First-principles data

We ran RPBE//rev-vdW-DF2 on scission of SiHF* into SiH* and F* on the (011) face of IrSi terminated by Si (axes b < a < c) and found that its activation energy from the adsorbed reactant is 0.42 eV.
When the reaction MoO(C2H5)F3* → MoOF3* + C2H5* on Mo(110) is calculated with RPBE//rev-vdW-DF2, the activation energy from the adsorbed reactant is 0.52 eV.
We ran rev-vdW-DF2 on the decomposition of surface-bound (CH3)3CN to surface-bound CH3C(CH2)(CH3)N and hydrogen adatom on W(110) (remark: this method missed its lab check) and found that its activation energy from the adsorbed reactant is 0.85 eV.
When SiCl2CH3(ads) → SiClCH3(ads) + Cl(ads) on Si-terminated NiSi2(111) is calculated with optB88-vdW//rev-vdW-DF2 (remark: the same calculation in rev-vdW-DF2 missed its lab check), the activation energy from the adsorbed reactant is 0.94 eV.
When Ru(C2H4)Cl(CO)3* → RuCl(CO)3* + C2H4* on Ru(0001) is calculated with rev-vdW-DF2 (remark: this method missed its lab check; a ligand is bound by another atom than usual; only an estimate, as no saddle converged), the activation energy from the adsorbed reactant is 0.88 eV.
We ran RPBE//rev-vdW-DF2 on decomposition of surface-bound HCO to CO* and H* on Ru/Si-terminated CsCl-type RuSi (110) (remark: the saddle is mainly another motion than the bond's breaking) and found that its activation energy from the adsorbed reactant is 0.24 eV.
When dissociation of adsorbed RhF3 into adsorbed RhF2 and an adsorbed F atom on Si-terminated MnP-type RhSi(011) (axes b < a < c) is calculated with RPBE//rev-vdW-DF2 (remark: a reactant or product has no intact minimum; further bonds break past the saddle), the activation energy from the adsorbed reactant is 0.01 eV.
We ran rev-vdW-DF2 on SiCl2F* dissociation to SiClF* + Cl* over the hexagonal MoSi2(10-11) surface with Si termination (remark: this method missed its lab check; the saddle has no imaginary mode on a rigid slab) and found that its activation energy from the adsorbed reactant is 0.08 eV.
We ran r²SCAN+rVV10//rev-vdW-DF2 on Ir(CH2CHCH2)(CO)3* → Ir(CO)3* + CH2CHCH2* on Ir(111) (remark: the same calculation in rev-vdW-DF2 missed its lab check; a bond is so stretched that an adsorbate may be little more than its pieces; a ligand is bound by another atom than usual; it probably has a faster way to split) and found that its activation energy from the adsorbed reactant is 0.55 eV.
When the dissociation of adsorbed C2H5 into adsorbed C2H4 and adsorbed H on the Si-terminated (021) surface of C49-TiSi2 (indexed with a < c < b) is calculated with r²SCAN+rVV10//rev-vdW-DF2 (remark: the same calculation in rev-vdW-DF2 missed its lab check), the activation energy from the adsorbed reactant is 1.71 eV.
We ran RPBE//rev-vdW-DF2 on the reaction B2* → 2 B* on Al/Ir-terminated IrAl(110) and found that its activation energy from the adsorbed reactant is 1.05 eV.
When the reaction Rh(cod)(Cp)* → Rh(cyclo[CCHCHCHCH])(cod)* + H* on Rh(211) (cod: 1,5-cyclooctadiene) is calculated with optB88-vdW//rev-vdW-DF2 (remark: the same calculation in rev-vdW-DF2 missed its lab check), the activation energy from the adsorbed reactant is 0.62 eV and the apparent activation energy relative to the gas-phase reactant is -2.45 eV.
When CHCHCHCHC(a) → CHCHCHC(a) + CH(a), NiAl(110), Al/Ni termination is calculated with rev-vdW-DF2 (remark: this method missed its lab check), the activation energy from the adsorbed reactant is 1.50 eV.
We ran RPBE//rev-vdW-DF2 on SiClF3(ads) → SiF3(ads) + Cl(ads) on Ni-terminated δ-Ni2Si(100) (axes b < a < c) (remark: the reactant is unbound in this method, so this means little) and found that its activation energy from the adsorbed reactant is 0.51 eV.
We ran RPBE//rev-vdW-DF2 on scission of SiCl2I2* into SiClI2* and Cl* on the (011) face of PtSi terminated by Si (axes b < a < c) (remark: a pose with a barely broken bond is lower; further bonds break past the saddle; the reactant is unbound in this method, so this means little) and found that its activation energy from the adsorbed reactant is 0.55 eV.
We ran rev-vdW-DF2 on Al(CH3)3Cl* → Al(CH3)2Cl* + CH3* on Al-terminated Al3Ti(110) (remark: this method missed its lab check) and found that its activation energy from the adsorbed reactant is 0.31 eV.